r2SCAN meta-GGA run on Zr diffusion along the Σ11 [1-10] symmetric tilt boundary with a (113) boundary plane in fcc Al (remark: this method missed its lab check) finished: energy difference between substitutional Zr and the most stable state of Zr there = 0.00 eV, energy of the Zr–vacancy complex on Al sites above the most stable Zr configuration there = 0.62 eV